Calculated properties

r2SCAN+D3(BJ) run on InGeP (P3m1) finished: V/N = 24.5 A^3/atom
AM05 run on Al7Ni2Nb2Ta (Cm) finished: electronic density of states near the Fermi level (within about 0.4 eV) = 0.615 states/eV per atom
PBEsol+DMFT run on VTiAs (P-62m) finished: theoretical band gap E_g = 0.00 eV
rVV10 run on C5H16N2O10P2 (P-1), at 2 GPa finished: length of lattice vector a = 6.716 Å, cell parameter along the b axis = 9.304 Å, lattice constant c = 10.32 Å, crystal density = 1.891 g/cm³, average nearest-neighbor distance ⟨d_NN⟩ = 1.144 Å, shortest O nearest-neighbour distance = 0.982 Å
r2SCAN+D3(BJ) run on Ga2Si4O11 (P-1) (remark: doubtful) finished: directional harmonic mean hole mass ⟨1/m_h*⟩⁻¹ = 5.981 m0
DFT-PBEsol run on Sn3Rh2RuU3 (P-6), +1.5% biaxial strain in the (0001) plane, other dimensions held finished: average nearest-neighbor distance ⟨d_NN⟩ = 2.809 Å, shortest U nearest-neighbour distance = 2.935 Å, maximum first-shell bond length around uranium = 3.351 Å
GW (G0W0@PBE) run on BaCaTi2O6 (Pmm2) finished: theoretical smallest valence-to-conduction band gap at the same k-point = 4.193 eV
DFT-r2SCAN run on Pb3MgS2Se2 (R3m) finished: length of lattice vector a = 4.149 Å, lattice constant c = 41.45 Å, crystal density = 6.997 g/cm³, average nearest-neighbor distance ⟨d_NN⟩ = 2.904 Å
DFT-PBEsol run on zirconium titanate (ZrTiO4) (I41md), at 6 GPa finished: V/N = 11.2 A^3/atom
AM05 run on CdTa2 (I4/mmm) finished: electronic density of states near the Fermi level (within about 0.2 eV) = 1.106 states/eV per atom, avg. Fermi velocity v_F = 3.162 10⁵ m/s
optB88-vdW run on CuCo (Pm-3m) finished: net magnetization = 0.72 μB per atom
WC run on Al3Co2 (I4/mmm) finished: V/N = 12.1 A^3/atom
DFT-PBEsol run on InAu5 (P4/mmm) finished: electronic density of states near the Fermi level (within about 0.2 eV) = 0.340 states/eV per atom, structural energy difference relative to the R32 form = 35.37 meV atom⁻¹
DFT-r2SCAN run on KAg3ZrSe2S2 (Cmm2), +2% biaxial strain in the (001) plane finished: conduction-band effective mass = 0.31 m0
AM05 run on In3Au3Ni3Cu (P3m1) (remark: doubtful: it includes the strain energy of another functional's geometry) finished: ΔE_f = -0.01 eV atom⁻¹
PET-MAD-S 1.6+D3(BJ) (machine-learned potential) run on Li2HPS4 (P1), -1% uniaxial strain along [100] finished: elastic strain energy = 0.137 meV atom⁻¹, uniaxial stress (tension positive) = -0.221 GPa
MACE-MPA-0 (machine-learned potential) run on RuFeCoGa (P42/mmc) finished: V/N = 12.8 A^3/atom
rev-vdW-DF2 run on Hf2MgC (R3m), on the lattice of MgTi2C finished: electronic density of states near the Fermi level (within about 0.2 eV) = 0.696 states/eV per atom, avg. Fermi velocity v_F = 2.891 10⁵ m/s
WC run on Ti2HfC (Cmmm) (remark: doubtful: it includes the strain energy of another functional's geometry) finished: ΔE_f = -0.46 eV atom⁻¹
DFT-PBEsol run on LaSc3As4Te4 (Pm) finished: V/N = 23.1 A^3/atom
PBEsol+DMFT run on VRuCoSi3 (Pmm2) finished: maximum dynamically screened moment of a d shell in the paramagnetic state = 0.246 Bohr magnetons, largest unscreened (instantaneous) d-shell local moment = 1.850 Bohr magnetons, quasiparticle mass renormalisation = 1.199
DFT-HSE06 run on NiIr2 (P-3m1) finished: theoretical band gap E_g = 0.00 eV
SevenNet-0 (machine-learned potential) run on HgMgTe2 (Amm2) finished: transverse sound velocity v_t of the polycrystalline aggregate = 1.403 km s⁻¹, Θ_D (elastic) = 142.8 K
N12 run on Zn2MnBa2As2O2 (I4/mmm), spins alternating (101) planes finished: electronic density of states near the Fermi level (within about 0.4 eV) = 0.321 states/eV per atom, largest atomic spin magnetic moment = 3.900 Bohr magnetons